Simulation summary

SrPdPt2O6 in Cmmm, No. 65
functional: MACE-MPA-0 (machine-learned potential)
softest optical mode frequency at q = 0 (negative if unstable): 99.70 1/cm

CsCa4P2As in P4/mmm
functional: DFT-LDA
stiffness matrix element C11: 61.02 GPa
stiffness matrix element C12: 14.71 GPa
stiffness matrix element C13: 5.23 GPa
stiffness matrix element C33: 26.54 GPa
stiffness matrix element C44: -0.95 GPa